Simulation summary

single titanium adatom on a bare ZrN(100) surface by r²SCAN+rVV10 (remark: this method missed its lab check on barriers; the program warned about an electronic state) => lowest-barrier direction's hop activation energy 1.128 eV
a single Al adatom on Rh(111) under 3% of biaxial tension by RPBE (remark: not checked against measurements; the program warned about an electronic state) => lowest-barrier direction's hop activation energy 0.224 eV
one adsorbed Pt atom on a (110)-oriented Ta substrate compressed by 1.5% along both in-plane directions by r²SCAN+rVV10 (remark: not checked against measurements) => lowest-barrier direction's hop activation energy 0.643 eV
Pd/α-quartz SiO$_{2}$(0001) (single adatom, bare siloxane-terminated surface) by r²SCAN+rVV10 (remark: this method missed its lab check on barriers) => lowest-barrier direction's hop activation energy 0.036 eV
single phosphorus adatom on a bare NiAl(110) surface by r²SCAN+rVV10 (remark: this method missed its lab check on barriers) => lowest-barrier direction's hop activation energy 0.733 eV
single Ag atom adsorbed on the W(110) surface at a biaxial tensile strain of 3% by RPBE (remark: not checked against measurements) => lowest-barrier direction's hop activation energy 0.166 eV
single nitrogen adatom on a bare RuAl(110) surface by RPBE (remark: the same calculation in r2SCAN+rVV10 missed its lab check on barriers) => lowest-barrier direction's hop activation energy 1.126 eV
one adsorbed Co atom on a (111)-oriented Al substrate compressed by 3% along both in-plane directions by RPBE (remark: not checked against measurements; the adatom is metastable, as it's lower once it enters or rearranges the surface; functionals disagree on its spin) => lowest-barrier direction's hop activation energy 0.160 eV
lone Sn adatom on Ti-terminated TiN(111) with nothing else adsorbed by rev-vdW-DF2 (remark: the same calculation in r2SCAN+rVV10 missed its lab check on barriers; the program warned about an electronic state) => lowest-barrier direction's hop activation energy 0.122 eV
single Co adatom on Mo(110) with Mn in a quarter of its top layer by RPBE (remark: not checked against measurements; the added element's arrangement is assumed) => lowest-barrier direction's hop activation energy 0.473 eV
single Re adatom on clean α-Al$_{2}$O$_{3}$(0001) by PBEsol (remark: the same calculation in r2SCAN+rVV10 missed its lab check on barriers) => lowest-barrier direction's hop activation energy 0.245 eV
single Pt adatom on a (1×1) Ag bilayer on Pt(111) by PBEsol (remark: not checked against measurements; the added element's arrangement is assumed) => lowest-barrier direction's hop activation energy 0.045 eV
one adsorbed Ni atom on a (111)-oriented Cu substrate compressed by 1.5% along both in-plane directions by PBEsol (remark: not checked against measurements; functionals disagree on its spin) => lowest-barrier direction's hop activation energy 0.043 eV
individual Hf atom on the (0001) surface of Zn by PBEsol (remark: the same calculation in r2SCAN+rVV10 missed its lab check on barriers) => lowest-barrier direction's hop activation energy 0.821 eV
single chromium adatom on a bare GaN(10$\bar{1}$0) surface by rev-vdW-DF2 (remark: the same calculation in r2SCAN+rVV10 missed its lab check on barriers; the adatom is metastable, as it's lower once it enters or rearranges the surface; assumes that the spin changes freely along the path) => lowest-barrier direction's hop activation energy 0.332 eV, E$_{a}$ for hopping along the second-fastest diffusion direction 1.372 eV
individual Ga atom on the (111) surface of Pd by PBEsol (remark: the same calculation in r2SCAN+rVV10 missed its lab check on barriers) => lowest-barrier direction's hop activation energy 0.168 eV
single S adatom on clean NiSi(010) (Pnma setting with b as the shortest axis) by r²SCAN+rVV10 (remark: this method missed its lab check on barriers; probably depends on the cell's size; the thin slab distorts; the surface is metastable, as it has a lower form) => lowest-barrier direction's hop activation energy 0.783 eV, E$_{a}$ for hopping along the second-fastest diffusion direction 1.554 eV
a single Si adatom on monolayer MoSe2 by HSE06//r²SCAN+rVV10 (remark: the same calculation in r2SCAN+rVV10 missed its lab check on barriers; functionals disagree on its spin) => lowest-barrier direction's hop activation energy 0.183 eV
individual Al atom on the (100) surface of Ir by r²SCAN+rVV10 (remark: this method missed its lab check on barriers) => lowest-barrier direction's hop activation energy 1.185 eV, E$_{a}$ for exchange with a surface atom 1.550 eV
individual Ti atom on the (111) surface of Au by r²SCAN+rVV10 (remark: this method missed its lab check on barriers; the adatom is metastable, as it's lower once it enters or rearranges the surface) => lowest-barrier direction's hop activation energy 0.028 eV, E$_{a}$ for exchange with a surface atom 0.339 eV
individual Ni atom on the (10$\bar{1}$0) surface of Ru by PBEsol (remark: the same calculation in r2SCAN+rVV10 missed its lab check on barriers) => lowest-barrier direction's hop activation energy 0.376 eV, E$_{a}$ for hopping along the second-fastest diffusion direction 1.091 eV
a single Cl adatom on bare InP(110) by HSE06//r²SCAN+rVV10 (remark: the same calculation in r2SCAN+rVV10 missed its lab check on barriers) => lowest-barrier direction's hop activation energy 0.474 eV
a single Ge adatom on bare tetragonal W2N(001), of the β-Mo2N type by RPBE (remark: the same calculation in r2SCAN+rVV10 missed its lab check on barriers; the surface is metastable, as it has a lower form) => lowest-barrier direction's hop activation energy 1.382 eV
lone Co adatom on W-terminated WC(0001) with nothing else adsorbed by rev-vdW-DF2 (remark: the same calculation in r2SCAN+rVV10 missed its lab check on barriers) => lowest-barrier direction's hop activation energy 0.457 eV